Simulation summary

rVV10 gives triclinic C<sub>30</sub>H<sub>15</sub>IN<sub>9</sub> [P1, #1] (at 2 GPa) a largest atomic spin magnetic moment of 0.012 Bohr magnetons.